Compound  Symmetry  Case  Theory  Remark  Result
CdZnTe2  I-42d  Te on Cd's site  HSE06 hybrid DFT  -  (-2/-1) double acceptor level above the valence band 1.50 eV; (-2/-1) double acceptor level below the conduction band 0.38 eV
Ca4Ti3O10  Pbca  (010) surface, ending in 3 O over 2 Ca, from the bulk band edges  r2SCAN meta-GGA  -  ionization potential 6.6 eV
lithium niobite (NbLiO2)  -  (10-11) slab, outermost layer half a plane of Li, subsurface Nb, from the bulk band edges  HSE06 hybrid DFT  -  ionization potential 3.7 eV
Pd5Se  C2/m, No. 12  (010) slab, outermost layer Pd5Se, subsurface Pd5Se  r2SCAN meta-GGA  -  surface energy σ 1.1 J m⁻²
monoclinic ZrO2  P21/c, No. 14  vacancy–Nb complex (V_Zr–Nb_Zr)  HSE06 hybrid DFT  the host may rearrange around Nb_Zr–v_Zr(0)  (-3/0) transition level above the valence band 1.81 eV; (-3/0) transition level below the conduction band 3.39 eV
W4Gd2O15  P-1, No. 2  (001) slab, outermost layer 2 O, subsurface 2 W, from the bulk band edges  r2SCAN meta-GGA  -  ionization potential 9.6 eV
Ga5Lu3O12 garnet  -  Ga-site Mn (Mn_Ga), on the 24d position, fractional coordinates 0.38, 0, 0.25  r2SCAN with HSE06 band edges  -  ZPL for capture of a valence-band hole (initial charge state 0) 2.62 eV; lattice relaxation energy for hole capture by the 0 charge state 1.15 eV; avg. phonon energy (h⁺ capture at q = 0) 66 meV; HR factor S, lower limit (h⁺ capture, charge state 0) 17.4; classical barrier ΔEb for non-radiative hole capture in the 0 charge state 0.47 eV; luminescence band maximum for radiative capture of a hole by the defect with charge 0 1.47 eV
CaLaPtCu  Amm2  (001) surface, ending in La over Pt and, on the other side, ending in Ca over Cu  r2SCAN meta-GGA  -  mean surface energy γ 0.64 J m⁻²; mean direction-averaged surface stress (tensile positive) 1.0 N/m
ordered W0.5Mo0.5Se2  Cmm2, No. 35  (010) slab, outermost layer 2 Se, subsurface WMo  r2SCAN+rVV10  -  surface energy σ 0.2 J m⁻²
Na8GeAs4  Fd-3m, No. 227  Ge-site vanadium  HSE06 hybrid DFT  -  (0/+1) donor level above the valence band 0.68 eV; (0/+1) donor level below the conduction band 0.02 eV
WCs2O4  Pnma, No. 62  (001) slab, outermost layer O, subsurface CsWO  r2SCAN meta-GGA  -  Δz of surface O (positive away from the slab center) -0.79 angstrom
NaEu(C2O4)(SO3)·3H2O  P-1, No. 2  (01-1) slab, outermost layer half a plane of H, subsurface H, from the bulk band edges  r2SCAN+rVV10  -  electron affinity 6.2 eV